DFT results

1. NbSi2 (space group P6222), Mo migration by the vacancy mechanism, on Nb's site, paired with a vacancy of Nb: optB86b-vdW on r2SCAN geometries (remark: not checked against measurements) binding energy of the solute–vacancy pair (positive values mean binding) 0.19 eV
2. RuAl (space group Pm-3m), In diffusing by the vacancy mechanism, on Al's site, paired with a vacancy of Al: PBEsol on r2SCAN geometries (remark: not checked against measurements; a structure wasn't relaxed in its final electronic state; the vacancy wasn't relaxed in its final electronic state; in the lowest pair an atom of Ru has filled the Al vacancy and left its own site empty) binding energy of the solute–vacancy pair (positive values mean binding) 0.45 eV
3. ZrC (space group Fm-3m), Ge diffusing by the vacancy mechanism, on Zr's site, paired with a vacancy of Zr: r2SCAN meta-GGA (remark: not checked against measurements) binding energy of the solute–vacancy pair (positive values mean binding) 2.69 eV
4. HfC (space group Fm-3m), Si migration by the vacancy mechanism, on Hf's site, paired with a vacancy of Hf: RPBE on r2SCAN geometries (remark: not checked against measurements) binding energy of the solute–vacancy pair (positive values mean binding) 1.95 eV
5. Ni2Si (space group Pnma), Y migration by the vacancy mechanism, on Ni's site, paired with a vacancy of Ni, axes b < a < c: RPBE on r2SCAN geometries (remark: not checked against measurements; the host rearranges differently round the pair and the lone vacancy) binding energy of the solute–vacancy pair (positive values mean binding) 0.49 eV
6. Ta2N (space group P-31m), K migration by the vacancy mechanism, on Ta's site, paired with a vacancy of Ta: RPBE on r2SCAN geometries (remark: not checked against measurements) binding energy of the solute–vacancy pair (positive values mean binding) 1.45 eV
7. NbAl3 (space group I4/mmm), Cd diffusing by the vacancy mechanism, on Al's site, paired with a vacancy of Al: RPBE on r2SCAN geometries (remark: not checked against measurements) binding energy of the solute–vacancy pair (positive values mean binding) -0.05 eV
8. Mo3Al (space group Pm-3n), Li diffusing by the vacancy mechanism, on Mo's site, paired with a vacancy of Mo: PBEsol on r2SCAN geometries (remark: not checked against measurements) binding energy of the solute–vacancy pair (positive values mean binding) 0.76 eV
9. ScAl (space group Pm-3m), Co diffusing by the vacancy mechanism, on Al's site, paired with a vacancy of Al: RPBE on r2SCAN geometries (remark: not checked against measurements) binding energy of the solute–vacancy pair (positive values mean binding) 0.04 eV
10. MoC (space group P-6m2), Pd diffusing by the vacancy mechanism, on Mo's site, paired with a vacancy of Mo: RPBE on r2SCAN geometries (remark: not checked against measurements) binding energy of the solute–vacancy pair (positive values mean binding) 0.76 eV
11. ZrSi2 (space group Cmcm), Nb diffusing by the vacancy mechanism, on Zr's site, paired with a vacancy of Zr, axes c < a < b: optB86b-vdW on r2SCAN geometries (remark: not checked against measurements) binding energy of the solute–vacancy pair (positive values mean binding) 0.24 eV
12. IrSi (space group Pnma), Ca diffusing by the vacancy mechanism, on Si's site, paired with a vacancy of Si, axes b < a < c: RPBE on r2SCAN geometries (remark: not checked against measurements; may not be converged with the cell's size; the host rearranges differently round the pair and the lone vacancy) binding energy of the solute–vacancy pair (positive values mean binding) 1.66 eV
13. Ti2CN (space group I41/amd), migration of the Y_Ti–v_Ti pair, an ordered alloy: RPBE on r2SCAN geometries (remark: not checked against measurements) binding energy of the solute–vacancy pair (positive values mean binding) 0.11 eV
14. HfB2 (space group P6/mmm), Mn diffusing by the vacancy mechanism, on Hf's site, paired with a vacancy of Hf: RPBE on r2SCAN geometries (remark: not checked against measurements; may not be converged with the cell's size) binding energy of the solute–vacancy pair (positive values mean binding) -0.11 eV
15. NiSi2 (space group Fm-3m), Fe diffusing by the vacancy mechanism, on Ni's site, paired with a vacancy of Ni: optB86b-vdW on r2SCAN geometries (remark: not checked against measurements) binding energy of the solute–vacancy pair (positive values mean binding) -0.02 eV
16. Pd2Si (space group P-62m), Ir diffusing by the vacancy mechanism, on Pd's site, paired with a vacancy of Pd: PBEsol on r2SCAN geometries (remark: not checked against measurements) binding energy of the solute–vacancy pair (positive values mean binding) 0.15 eV
17. Ti5Si3 (space group P63/mcm), Ca migration by the vacancy mechanism, on Ti's site, paired with a vacancy of Ti: PBEsol on r2SCAN geometries (remark: not checked against measurements) binding energy of the solute–vacancy pair (positive values mean binding) 0.12 eV
18. TiC (space group Fm-3m), K migration by the vacancy mechanism, on Ti's site, paired with a vacancy of Ti: RPBE on r2SCAN geometries (remark: not checked against measurements) binding energy of the solute–vacancy pair (positive values mean binding) 4.25 eV
19. Ti3SiC2 (space group P63/mmc), Be diffusing by the vacancy mechanism, on Si's site, paired with a vacancy of Si: RPBE on r2SCAN geometries (remark: not checked against measurements) binding energy of the solute–vacancy pair (positive values mean binding) -0.01 eV
20. RuSi (space group Pm-3m), Ga diffusing by the vacancy mechanism, on Ru's site, paired with a vacancy of Ru: optB86b-vdW on r2SCAN geometries (remark: not checked against measurements; may not be converged with the cell's size) binding energy of the solute–vacancy pair (positive values mean binding) 0.25 eV
21. RhSi (space group Pnma), Sb diffusing by the vacancy mechanism, on Si's site, paired with a vacancy of Si, axes b < a < c: RPBE on r2SCAN geometries (remark: not checked against measurements) binding energy of the solute–vacancy pair (positive values mean binding) 0.39 eV
22. Ru2Al3 (space group I4/mmm), Sn diffusing by the vacancy mechanism, starting from Sn on Ru's site and a vacancy of Ru, whose lowest pair has Sn moved to Al's site: PBEsol on r2SCAN geometries (remark: not checked against measurements; the host rearranges differently round the pair and the lone vacancy) binding energy of the solute–vacancy pair (positive values mean binding) 0.56 eV
23. IrAl (space group Pm-3m), Cd migration by the vacancy mechanism, on Al's site, paired with a vacancy of Al: PBEsol on r2SCAN geometries (remark: not checked against measurements) binding energy of the solute–vacancy pair (positive values mean binding) -0.10 eV
24. Mo3Si (space group Pm-3n), Ti diffusing by the vacancy mechanism, on Mo's site, paired with a vacancy of Mo: r2SCAN meta-GGA (remark: not checked against measurements) binding energy of the solute–vacancy pair (positive values mean binding) -0.05 eV
25. TiN (space group Fm-3m), Ca diffusing by the vacancy mechanism, on Ti's site, paired with a vacancy of Ti: PBEsol on r2SCAN geometries (remark: not checked against measurements) binding energy of the solute–vacancy pair (positive values mean binding) 0.02 eV
26. ZrB2 (space group P6/mmm), In migration by the vacancy mechanism, on Zr's site, paired with a vacancy of Zr: r2SCAN meta-GGA (remark: not checked against measurements; may not be converged with the cell's size) binding energy of the solute–vacancy pair (positive values mean binding) 0.13 eV
27. Ta2AlC (space group P63/mmc), Na diffusing by the vacancy mechanism, on Al's site, paired with a vacancy of Al: RPBE on r2SCAN geometries (remark: not checked against measurements) binding energy of the solute–vacancy pair (positive values mean binding) -0.10 eV
28. NbN (space group P-6m2), Na diffusing by the vacancy mechanism, on Nb's site, paired with a vacancy of Nb: PBEsol on r2SCAN geometries (remark: not checked against measurements; a structure wasn't relaxed in its final electronic state) binding energy of the solute–vacancy pair (positive values mean binding) 0.63 eV
29. TiAl3 (space group I4/mmm), Cr diffusing by the vacancy mechanism, starting from Cr on Al's site and a vacancy of Al, whose lowest pair has Cr moved to Ti's site: RPBE on r2SCAN geometries (remark: not checked against measurements; the host rearranges differently round the pair and the lone vacancy) binding energy of the solute–vacancy pair (positive values mean binding) 0.35 eV
30. V2AlC (space group P63/mmc), Au migration by the vacancy mechanism, on Al's site, paired with a vacancy of Al: RPBE on r2SCAN geometries (remark: not checked against measurements) binding energy of the solute–vacancy pair (positive values mean binding) 0.00 eV
31. CuAl2 (space group I4/mcm), Sc diffusing by the vacancy mechanism, on Al's site, paired with a vacancy of Al: RPBE on r2SCAN geometries (remark: not checked against measurements) binding energy of the solute–vacancy pair (positive values mean binding) 1.07 eV
32. NbC (space group Fm-3m), Sn migration by the vacancy mechanism, on C's site, paired with a vacancy of C: RPBE on r2SCAN geometries (remark: not checked against measurements; the ideal crystal is unstable in this method) binding energy of the solute–vacancy pair (positive values mean binding) -0.02 eV